formula, case, theory, remark, oxygen-17 quadrupolar coupling C_Q [MHz]
reduced-density amorphous InGaZnO4 (ρ = 5.24 g cm⁻³), "O atom (bonded to 2 In, 1 Ga and 1 Zn; 2.87 Å from the defect) at interstitial H (charge -1; as H on metal; nearest metals Zn at 1.8 Å, In at 1.9 Å, Zn at 2.7 Å, Ga at 2.7 Å and In at 2.8 Å)", HSE06 on r²SCAN geometries, such values missed their lab check; a learned potential made the glass; usually not the lowest form at this charge; includes a lasting rearrangement of the glass, 2.53